We ran DD-PBE0 on HSE06 geometries on interstitial O in α-Al2O3 (space group R-3c) (charge +2, spin 1, about C1 symmetry, nucleus: O with 4 Al at 1.88 to 2.02 Å, 3.48 Å from the atom with the most spin) (remark: a lower, rearranged state exists; the ground state is unsure) and found that its ¹⁷O isotropic hyperfine coupling constant is -3.31 MHz, its anisotropic ¹⁷O hyperfine coupling constant b (A∥ = a + 2b) is -2.02 MHz, its oxygen-17 quadrupole coupling constant (QCC) is 2.34 MHz and its Voronoi atomic spin population ρ is 0.021 electrons.

When an In atom (bonded to 5 O and 1 H; to 6 O without the defect; 2.01 Å from the defect) at an O vacancy holding two H (charge 0; as two H on metals; the missing O was bonded to 1 In and 3 Ga; nearest metals Ga at 2.1 Å, Ga at 2.1 Å, In at 2.3 Å, Ga at 2.8 Å and In at 3.5 Å) in amorphous In-Ga oxide (In:Ga = 1:5) is calculated with HSE06 on r2SCAN geometries (remark: such values missed their lab check, which had only other elements; a learned potential made the glass), the ¹¹⁵In NQCC (C_Q) is -148 MHz.

When $\mathrm{C_{Si}}$-$\mathrm{O_{N}}$ in beta-silicon nitride (charge +1, on the N site with 3 Si at 1.73 Å, atom: N with 1 C at 1.40 Å and 2 Si at 1.81 to 1.84 Å, 1.4 Å from the defect) is calculated with r²SCAN, the ground-state partial charge on nitrogen from Bader analysis is -1.81 e and the shift in the QTAIM atomic charge of N from its value in the defect-free crystal is 0.50 e.

We ran r2SCAN+rVV10 on the reaction O-H* + Ru(EtCp)2 → O-Ru(EtCp)* + EtCpH (Ru(EtCp)2 = bis(ethylcyclopentadienyl)ruthenium) at a full inhibitor layer of pivalic acid (bound by tBuCOOH + OH* → C5H9O2* + H2O; 2.8 per nm²), less one molecule per cell, on amorphous SiO$_2$ surface with an OH density of 4.1 nm⁻² (cell footprint 1.45 nm²) (remark: not checked against measurements; one patch of a glass that a learned potential made; the separated products may be too high; the slab has a lower form) and found that its reaction energy from the separated reactants to the separated products is 1.84 eV.